Calculated properties

## iridium nickel silicide IrNiSi₄ (P4/mmm)
HISS results
calculated band gap: 0.00 eV